DFT results

Formula & System & Functional & Remark & Result \\
\hline
a-InGaZnO4 (cooling rate 3 K/ps) & In atom (with a share of the trapped electrons; neighbours O at 2.13, 2.23, 2.38 and 2.46 Å; nearest metal Ga at 3.14 Å; 3.99 Å from the defect) at interstitial H (charge -1; as a hydroxyl; nearest metals Zn at 2.4 Å, Ga at 2.5 Å, In at 2.6 Å, In at 2.7 Å and Zn at 3.0 Å) & r2SCAN ΔSCF & not checked against measurements; a learned potential made the glass; it may ionize in a larger cell; metals trap two of the electrons, and in HSE06 such forms are almost never as stable as charge +1; includes a lasting rearrangement of the glass; without the cell's charged background, about 0.2 eV higher per unit of positive charge & core-electron binding energy shift ΔCEBE of In 3d from the In mean in the defect-free film -0.77 eV \\
α-cristobalite SiO2(101) with 4.9 single Si-OH groups per nm² & reaction O-SiH3* + H2O → O-SiH2(OH)* + H2 (co-reactant's ligand exchange; following O-H* + SiH3(NiPr2) → O-SiH3* + HNiPr2; the grafted Si is bonded to one O of the surface), 1.63 nm² cell & r2SCAN+rVV10 & not checked against measurements & pre-reaction adsorption energy, negative when bound -0.71 eV; E_rxn (separated products vs. separated reactants) -1.35 eV; reaction energy from separated reactants to separated products, best site found -1.42 eV; energy of the adsorbed products relative to the separated reactants, before desorption -1.43 eV; desorption energy of the gaseous product 0.08 eV \\